{"compound": "magnesium zirconate", "space_group": "R3c", "method": "DFT (r2SCAN)", "energy of the self-trapped electron level below the conduction band edge [eV]": 1.32, "self-trapping energy of the electron polaron [eV]": 0.45, "E_ST (electron localised on a metal or metalloid) [eV]": 0.45}